## Cs2MgGeO4 (Pc)
r2SCAN results
field gradient Vzz (Mg): -0.132 ×10²¹ V/m²
field gradient's asymmetry (Mg): 0.66
quadrupole coupling size (Mg): 0.636 MHz
highest NQR line (Mg): 0.178 MHz
field gradient Vzz (Ge): -0.32 ×10²¹ V/m²
field gradient's asymmetry (Ge): 0.68

## Zn2VO4 (C2/m, #12)
r2SCAN+U results
field gradient Vzz (Zn): -7.61 ×10²¹ V/m²
field gradient's asymmetry (Zn): 0.76
quadrupole coupling size (Zn): 22.4 MHz
highest NQR line (Zn): 6.18 MHz
field gradient Vzz (V): 3.65 ×10²¹ V/m²
field gradient's asymmetry (V): 0.63